{"compound": "BiSbTe3", "space_group": "Cm", "system": "atomically thin sheet, number of layers: 1", "method": "PBE+D3(BJ)", "calculated energy band gap [eV]": 0.88}
{"compound": "(0 1 0)-oriented Ge5Si surface", "space_group": "Imm2", "system": "H-capped slab of thickness 18.2 Å", "method": "r2SCAN meta-GGA", "calculated energy band gap [eV]": 0.74}